First-principles data

Task: estimate the RPBE on rescaled r2SCAN geometries result for a freestanding 0.55-nm-diameter nanowire oriented along the [110] direction of W2N (space group No. 141) (12-atom W8N4 repeat unit) (remark: partly reconstructed from the ideal cut; functionals differ widely on its moments; its moments gain little, and may vanish with more k-points).
Answer: largest atomic magnetic moment 0.12 μB, lowest atomic magnetic moment (negative if opposed to the largest) -0.04 μB and net sum of the atomic magnetic moments (per 12-atom cell) 0.07 μB

Q: What does RPBE on rescaled r2SCAN geometries give for a freestanding 1.17-nm-thick (111)-oriented thin film of HfN (space group No. 225) (9-atomic-layer slab with two Hf-terminated surfaces) (remark: functionals differ widely on its moments)?
A: The largest atomic magnetic moment is 0.32 μB, the lowest atomic magnetic moment (negative if opposed to the largest) is -0.02 μB and the net sum of the atomic magnetic moments (per 9-atom cell) is 0.64 μB.

Task: estimate the r²SCAN result for a freestanding 1.16-nm-thick (0001)-oriented thin film of Al3Ir (space group No. 194) (9 atomic planes thick, aluminum outermost on each side, initially 1.32 Å from the aluminum–iridium plane beneath) (remark: magnetic here, unlike the bulk, perhaps spuriously).
Answer: largest atomic magnetic moment 0.11 μB, lowest atomic magnetic moment (negative if opposed to the largest) 0.00 μB and net sum of the atomic magnetic moments (per 12-atom cell) 0.46 μB

Q: What does PBEsol on rescaled r2SCAN geometries give for a free-standing 0.66 nm thick (112) film of NbP (space group I41md) (6 atomic layers, unlike faces with the top one Nb-terminated, with 3.4 N atoms/nm² adsorbed in an ordered layer on the top face) (remark: functionals differ widely on its moments)?
A: The largest atomic magnetic moment is 0.00 μB.

Task: estimate the r²SCAN result for cleavage fracture on a (001) plane decorated with Fe_Mo substitutional defects in MoSi2 (space group No. 139) (C11b, Fe areal density 2.44 atoms/nm², i.e. 1 per 4 primitive cells of the cleavage plane, no net charge, cleavage between layers separated by 1.33 Å, symmetric Si termination).
Answer: largest atomic magnetic moment (at a rigid opening of 2.2 Å) 1.98 μB and largest atomic magnetic moment (rigidly separated, far apart) 1.97 μB

Task: estimate the RPBE on rescaled r2SCAN geometries result for a freestanding 1.58-nm-diameter nanowire oriented along the [100] direction of Al3Ti (space group No. 139) (D0₂₂ structure, 48 atoms per repeat, Al36Ti12) (remark: functionals differ widely on its moments).
Answer: largest atomic magnetic moment 0.51 μB, lowest atomic magnetic moment (negative if opposed to the largest) -0.07 μB and net sum of the atomic magnetic moments (per 48-atom cell) 1.98 μB

Task: estimate the PBEsol on rescaled r2SCAN geometries result for a freestanding 0.2-nm-thick (010)-oriented thin film of Ru2Si (space group No. 62) (1 monolayer).
Answer: largest atomic magnetic moment 1.50 μB, lowest atomic magnetic moment (negative if opposed to the largest) -0.06 μB and net sum of the atomic magnetic moments (per 6-atom cell) 5.23 μB

Q: What does r²SCAN give for brittle cleavage on a (01-12) plane containing an interstitial hydrogen layer in Al2O3 (space group No. 167) (corundum-type structure, 2.05 H per nm² or 1 per 2 primitive cells of the plane, neutral cell, cut between atomic planes 1.35 Å apart, with O outermost on both sides)?
A: The largest atomic magnetic moment (at a rigid opening of 2.2 Å) is 0.28 μB and the largest atomic magnetic moment (rigidly separated, far apart) is 0.28 μB.

Task: estimate the RPBE on rescaled r2SCAN geometries result for a freestanding 0.95-nm-diameter nanowire oriented along the [001] direction of TiSi2 (space group No. 63) (18-atom Ti6Si12 repeat unit) (remark: its moments gain little, and may vanish with more k-points).
Answer: largest atomic magnetic moment 0.00 μB

Task: estimate the RPBE on rescaled r2SCAN geometries result for a freestanding 0.61-nm-diameter nanowire oriented along the [100] direction of RhSi (space group No. 62) (12-atom Rh6Si6 repeat unit) (remark: functionals differ widely on its moments).
Answer: largest atomic magnetic moment 0.00 μB

Task: estimate the r²SCAN result for a freestanding 1.66-nm-thick (101)-oriented thin film of IrSi (space group No. 62) (24 atomic planes, both surfaces ending in Ir 0.21 Å above the adjacent Si plane as cut) (remark: magnetic here, unlike the bulk, perhaps spuriously; functionals differ widely on its moments).
Answer: largest atomic magnetic moment 0.16 μB, lowest atomic magnetic moment (negative if opposed to the largest) -0.02 μB and net sum of the atomic magnetic moments (per 32-atom cell) 0.44 μB

Task: estimate the r²SCAN result for a freestanding 2.95-nm-thick (110)-oriented thin film of TiAl (space group No. 123) (21 atomic monolayers, Al termination top and bottom, 4-atom cell indexing) (remark: magnetic here, unlike the bulk, perhaps spuriously; functionals differ widely on its moments).
Answer: largest atomic magnetic moment 0.72 μB, lowest atomic magnetic moment (negative if opposed to the largest) -0.29 μB and net sum of the atomic magnetic moments (per 21-atom cell) 0.95 μB

Q: What does r²SCAN give for cleavage fracture on a (111) plane decorated with Cr_Rh substitutional defects in Rh (space group No. 225) (Γ_Cr = 4.0 nm⁻² (1 per 4 primitive 2D cells), cell charge q = 0, cleaved between atomic planes spaced by 2.19 Å) (remark: r2SCAN probably overstates the clean faces' magnetism)?
A: The largest atomic magnetic moment (rigidly separated, far apart) is 3.07 μB.

Q: What does GGA-PBEsol give for a free-standing 1.19 nm thick (0001) film of Co (space group P63/mmc) (6 atomic layers, with 9.6 F atoms/nm² adsorbed in an ordered layer on the top face)?
A: The largest atomic magnetic moment is 1.90 μB, the lowest atomic magnetic moment (negative if opposed to the largest) is 0.14 μB and the net sum of the atomic magnetic moments (per 13-atom cell) is 19.97 μB.

Task: estimate the RPBE on rescaled r2SCAN geometries result for a free-standing 0.68 nm thick (112) film of NbAs (space group I41md) (6 atomic layers, unlike faces with the top one Nb-terminated, with 3.2 N atoms/nm² adsorbed in an ordered layer on the top face) (remark: functionals differ widely on its moments).
Answer: largest atomic magnetic moment 0.00 μB

Task: estimate the RPBE on rescaled r2SCAN geometries result for a freestanding 1.75-nm-thick (100)-oriented thin film of CoSi (space group No. 198) (32-atomic-layer slab, both surfaces Co/Si-terminated and cut 0.87 Å above the next Co/Si layer, ordered N adlayer on the top surface at 5.2 atoms/nm²) (remark: functionals differ widely on its moments).
Answer: largest atomic magnetic moment 0.48 μB, lowest atomic magnetic moment (negative if opposed to the largest) -0.14 μB and net sum of the atomic magnetic moments (per 33-atom cell) 0.87 μB